DFT results

According to HISS, O_N-Al_Si in β-Si3N4 (P6_3/m, No. 176) (N sublattice position coordinated by 3 Si atoms, mean separation 1.73 Å, total spin magnetization 1 μB (charge state -1), 0 μB (charge state -2)) (remark: one charge is never the lowest (negative U); the pair isn't bound at some charges; such barriers missed their lab check, and real ones can be far lower) has an E_b,n (classical, CC diagram, q = -1 before capture) of 0.02 eV, a Marcus barrier for electron capture in charge state -1 of 0.03 eV and a non-radiative hole-capture barrier by Marcus theory, starting from charge state -2 of 2.16 eV.

According to DD-r2SCAN, Ga on Si's site next to Ga on Si's site in diamond cubic Si (Fd-3m) (net spin 0 μB at charge 0 and 1 μB at charge -1) (remark: from an extrapolated curve; such barriers missed their lab check, and real ones can be far lower) has an E_b,n (classical, CC diagram, q = 0 before capture) of 0.09 eV.

At the DFT-HSE06 level, H_i-C_O in ordered Hf0.5Zr0.5O2 (Pc, No. 7) (2Hf+2Zr-coordinated O site (mean 2.19 Å), net spin polarization 1 μB in the -2 charge state and 0 μB in the -3 charge state, -2 state taken in its metastable configuration) (remark: one charge is never the lowest (negative U); the host also self-traps holes; from an extrapolated curve; such barriers missed their lab check, and real ones can be far lower) shows a classical barrier for hole capture at charge state -3 (configuration-coordinate diagram) of 1.32 eV.

According to DFT-r2SCAN, V_N-B_Ga in wurtzite GaN (P6_3mc, No. 186) (net spin moment: 0 μB for charge +3, 1 μB for charge +2) (remark: one charge is never the lowest (negative U); from an extrapolated curve; such barriers missed their lab check, and real ones can be far lower) has an E_b,n (classical, CC diagram, q = +3 before capture) of 0.38 eV.

At the DD-r2SCAN level, O_i-H_i in monoclinic HfO2 (P2_1/c, No. 14) (net spin moment: 1 μB for charge -2, 0 μB for charge -3, metastable defect configuration for charge -2) (remark: one charge is never the lowest (negative U); the pair isn't bound at some charges; the host also self-traps holes; from an extrapolated curve; such barriers missed their lab check, and real ones can be far lower) shows a classical barrier for hole capture at charge state -3 (configuration-coordinate diagram) of 0.80 eV.

At the DD-r2SCAN level, vanadium (V, which isn't a vacancy) on Ti's site in anatase TiO2 (I41/amd) (net spin 1 μB at charge +2 and 0 μB at charge +1) (remark: the same atoms are lower as another defect; the host also self-traps holes; from an extrapolated curve; such barriers missed their lab check, and real ones can be far lower) shows a classical barrier for hole capture at charge state +1 (configuration-coordinate diagram) of 0.03 eV and a non-radiative hole-capture barrier by Marcus theory, starting from charge state +1 of 0.04 eV.

At the DFT-r2SCAN level, V_Ga-As_Ga in ZB GaAs (net spin moment: 0 μB for charge -1, 1 μB for charge -2) (remark: such barriers missed their lab check, and real ones can be far lower) shows an E_b,n (classical, CC diagram, q = -1 before capture) of 0.03 eV, a Marcus barrier for electron capture in charge state -1 of 0.03 eV and a non-radiative hole-capture barrier by Marcus theory, starting from charge state -2 of 1.15 eV.

According to DFT-r2SCAN, S on C's site next to interstitial C in 4H-SiC (P63mc) (on the hexagonal site of C, net spin 1 μB at charge +1 and 0 μB at charge 0, in a metastable form at charge 0) (remark: from an extrapolated curve; such barriers missed their lab check, and real ones can be far lower) has a classical barrier for hole capture at charge state 0 (configuration-coordinate diagram) of 0.51 eV.